First-principles data

[r2SCAN meta-GGA] Hf15SiO32 (P1): modulus of rigidity = 90.9 GPa, tensile modulus = 236 GPa, Poisson's ratio = 0.30, crystal density = 9.74 g cm⁻³, bulk modulus = 191 GPa, universal anisotropic index = 0.46
[r2SCAN meta-GGA] Mn2FePt (I-4m2): modulus of rigidity = 79.2 GPa, tensile modulus = 200 GPa, Poisson's ratio = 0.26, crystal density = 10.9 g cm⁻³, bulk modulus = 139 GPa, universal anisotropic index = 0.88
[r2SCAN meta-GGA] Zr3P (P42/n): modulus of rigidity = 68.8 GPa, tensile modulus = 175 GPa, Poisson's ratio = 0.27, crystal density = 6.41 g cm⁻³, bulk modulus = 129 GPa, universal anisotropic index = 0.02
[r2SCAN meta-GGA] SrLa3Ag4 (P4/mmm): modulus of rigidity = 18.9 GPa, tensile modulus = 50.2 GPa, Poisson's ratio = 0.33, crystal density = 6.92 g cm⁻³, bulk modulus = 48.7 GPa, universal anisotropic index = 0.13